{"formula": "orthorhombic Li3FeN2", "sg": "Ibam, No. 72", "xc": "GGA-PBEsol", "E_f [eV atom⁻¹]": -0.51}
{"formula": "monoclinic HgPt2I6", "sg": "Pc, No. 7", "xc": "HSE", "calculated E_g^dir [eV]": 2.16}
{"formula": "Y2Ti2O5S2", "sg": "I4/mmm", "xc": "GGA-PBE", "rigidity modulus [GPa]": 61.3, "Young modulus [GPa]": 159}
{"formula": "hexagonal RbAu3S2", "sg": "P63/mmc, No. 194", "xc": "HSE", "calculated E_gap [eV]": 1.69}
{"formula": "Sr2Au9Cd8", "sg": "R-3m", "xc": "r²SCAN", "E_f [eV atom⁻¹]": -0.34}
{"formula": "trigonal Tl2WO4", "sg": "P-3m1, No. 164", "xc": "HSE", "calculated E_g^dir [eV]": 4.24}
{"formula": "Li2BaSiO4", "sg": "I-42m", "xc": "r²SCAN", "volumetric mass density [g/cm^3]": 4.09, "energy relative to competing phases [meV per atom]": 51, "E_coh [eV atom⁻¹]": 5.47}
{"formula": "cubic La2AgIn", "sg": "Fm-3m, No. 225", "xc": "GGA-PBE", "cell volume per atom [Å^3/atom]": 30.0}
{"formula": "CoPd3Be4", "sg": "P4/mmm", "xc": "r²SCAN", "cell volume per atom [Å^3/atom]": 10.4}
{"formula": "monoclinic V5F16", "sg": "C2/m, No. 12", "xc": "the learned potential PET-OMATPES, at its own relaxed structure and not DFT's", "volume after relaxation with a machine learning potential [Å^3/atom]": 18.06, "E_f (MLIP energies, MLIP-relaxed geometries) [eV atom⁻¹]": -3.168, "ML-potential decomposition energy (negative if stable, all structures relaxed with the same potential) [meV per atom]": 41}
{"formula": "tetragonal KAgF2", "sg": "I41/amd, No. 141", "xc": "r2SCAN+rVV10", "calculated E_gap [eV]": 1.91}
{"formula": "Gd2RhPt", "sg": "Fm-3m", "xc": "r²SCAN", "rigidity modulus [GPa]": 32.7, "Young modulus [GPa]": 90}
{"formula": "tetragonal SmMo2Al4", "sg": "I4/mmm, No. 139", "xc": "r²SCAN", "E_f [eV atom⁻¹]": -0.40}
{"formula": "rhombohedral Sr2CrRuO6", "sg": "R-3, No. 148", "xc": "r²SCAN", "volumetric mass density [g/cm^3]": 6.02, "energy relative to competing phases [meV per atom]": -50, "E_coh [eV atom⁻¹]": 5.47}
{"formula": "rhombohedral TlAl(CO3)2", "sg": "R-3, No. 148", "xc": "r²SCAN", "bulk modulus B_0 [GPa]": 72}
{"formula": "orthorhombic KUVO6", "sg": "Cmme, No. 67", "xc": "r²SCAN", "calculated E_gap [eV]": 2.67}
{"formula": "monoclinic Cs2Pb2(CO3)2(O2)", "sg": "C2/m, No. 12", "xc": "r²SCAN", "volumetric mass density [g/cm^3]": 5.15, "energy relative to competing phases [meV per atom]": 108, "E_coh [eV atom⁻¹]": 4.66}
{"formula": "Co2AsO6", "sg": "C2/m", "xc": "r²SCAN", "cell volume per atom [Å^3/atom]": 10.6}
{"formula": "hexagonal CaMn3CoB", "sg": "P6/mmm, No. 191", "xc": "r²SCAN", "cell volume per atom [Å^3/atom]": 14.6}
{"formula": "tetragonal Mn5Co3Sb4", "sg": "P-42m, No. 111", "xc": "r²SCAN", "cell volume per atom [Å^3/atom]": 17.3}
{"formula": "LaCF", "sg": "C2/m", "xc": "r2SCAN+rVV10", "total magnetic moment per atom [Bohr magnetons per atom]": 0.00}
{"formula": "tetragonal ordered Cd0.5Zn0.5S", "sg": "I-42d, No. 122", "xc": "r2SCAN+rVV10", "cell volume per atom [Å^3/atom]": 22.0}
{"formula": "orthorhombic CsBaIr", "sg": "Pnma, No. 62", "xc": "GGA-PBE", "total magnetic moment per atom [Bohr magnetons per atom]": 0.00}
{"formula": "orthorhombic LaEuNi2O6", "sg": "Pmc21, No. 26", "xc": "GGA-PBE", "cell volume per atom [Å^3/atom]": 11.3}